Simulation summary

crystal	symmetry	system	functional	remark	axial ¹⁸³W hyperfine coupling b (A∥ = a + 2b) [MHz]
monoclinic HfO2	P21/c	Sn on Hf's site next to W on Hf's site, charge -1, spin 1/2, about C1 symmetry, nucleus: W with 7 O at 2.03 to 2.18 Å, part of the defect and with the most spin	HSE06 hybrid DFT	transition-metal guests' couplings missed their lab check; this charge is never the stable one; may be spin-contaminated; the orbital term is left out, and may be large; the isotropic part lacks core polarization; in a test radical the isotropic part was over 25% off the all-electron value	19.3
ordered Hf0.5Zr0.5O2	Pc	substitutional tungsten impurity at the hafnium site (WHf), polar orthorhombic phase, Hf and Zr in alternate (001) planes, charge 0, spin 1, about C1 symmetry, nucleus: W with 7 O at 2.03 to 2.26 Å, part of the defect and with the most spin	PBEsol on HSE06 geometries	transition-metal guests' couplings missed their lab check; the orbital term is left out, and may be large; the isotropic part lacks core polarization	8.65